Simulation summary

Task: estimate the LAK on r²SCAN geometries result for an O atom (bonded to 3 In and 1 Ga; to 2 In and 1 Ga without the defect; 2.83 Å from the defect) at interstitial H (charge -1; as H on metal; nearest metals In at 1.7 Å, Zn at 3.2 Å, Ga at 3.4 Å, Ga at 3.7 Å and Zn at 3.8 Å) in low-density amorphous InGaZnO$_{4}$ (4.75 g/cm³) (remark: such values missed their lab check; a learned potential made the glass; usually not the lowest form at this charge).
Answer: NQCC C_Q for ¹⁷O -2.92 MHz